| crystal | symmetry | case | functional | surface energy [J m⁻²] |
|---|---|---|---|---|
| MoIr2Pt6 | P-31m | (0001) surface | r2SCAN meta-GGA | 1.57 |